Computed values

wurtzite AlN, Li dopant on an Al site adjacent to a Ti dopant on an Al site, charge 0, spin 1/2, about Cs symmetry, nucleus: N with 4 Al at 1.89 to 1.91 Å, 2.88 Å from the atom with the most spin, mean of 2 alike by HSE06 -> Np↑ − Np↓ in the atom's PAW sphere 0.032 electrons